Computed values

crystal, space group, case, method, result
Ti4VC5, I4/m, -, DFT (PBEsol), density ρ 5.22 g/cm³; formation energy with respect to competing phases 10 meV per atom; DOS at the Fermi level 0.28 per eV per atom
LiGeS2, R-3m, -, r²SCAN+rVV10, volume per atom 16.7 Å³/atom
Na4Cl, R-3m, -, r²SCAN with the coupling to phonons, r2SCAN Sommerfeld coefficient 4.80 mJ/(mol K²)
MgRh2TiO6, R3, "temperature: 300, mass of: Rh, mass: 27.0", "Boltzmann equation in PET-MAD, on a structure that the potential relaxed and DFT didn't, with Rh's mass set to 27", "average κL at 300 K (MLIP, BTE, one element's mass modified) 13.49 W/(m K); phonon thermal conductivity κph in the best heat-conducting direction at 300 K with the mass of one atomic species altered (Boltzmann transport, machine learning interatomic potential) 13.53 W/(m K); Boltzmann-transport lattice thermal conductivity κl along the poorest-conducting direction at 300 K from a machine-learned force field after mass substitution on one element 13.46 W/(m K); lattice thermal conductivity anisotropy ratio κ_max/κ_min at 300 K (BTE, machine-learned potential, one element's mass changed) 1.01; mean lattice thermal conductivity κl at 300 K from Boltzmann transport using an ML potential, with all elements monoisotopic and one assigned a different mass 13.58 W/(m K); average fractional linewidth Γ/ω at T = 300 K from the ML-potential phonon BTE with a fictitious mass for one atomic species 1.35 %"
Na10CaPdSc4In2O16, P-1, -, the Bethe-Salpeter equation (on r²SCAN's bands), lowest singlet exciton binding energy from the Bethe–Salpeter equation 2.559 eV; energy of the lowest singlet exciton relative to the lowest triplet 444.1 meV; lowest bright exciton oscillator strength for optimally polarised light 0.7 per nm³; total oscillator strength density of the lowest-lying bright exciton 0.24 per nm³; offset above S1 of the lowest singlet exciton that is not optically dark 1610 meV; energy separation from S1 to the first bright excitonic state 2329 meV
TiV2O6, Amm2, -, r²SCAN+U, shear modulus 117 GPa; E-modulus 299 GPa
MgI2, Ibam, -, HSE06+D3, theoretical band gap Eg 4.55 eV
Cu2SiTe3, Cc, -, "AMSET without the carriers' screening of phonons (r²SCAN's bands fitted to HSE06's, with spin-orbit coupling)", thermoelectric power from AMSET for 10¹⁹ holes/cm³ at 600 K 304 μV K⁻¹; inverse hole lifetime due to polar phonons in the impurity-free crystal at 600 K 12.6 per ps; polar optical phonon (POP) fraction of intrinsic hole scattering at 600 K 79 %; AMSET electrical conductivity at 600 K for a hole concentration of 10¹⁹ cm⁻³ 259 S/cm